compound & symmetry & case & functional & result \\
\hline
ScOBr & - & Zr substituting for Sc in a sheet, 1 in 8 & r²SCAN & substitution energy 2.21 eV \\
NbW2 & P-3m1 & (10-10) surface, 11.7 Å film & r²SCAN & work function 4.20 eV \\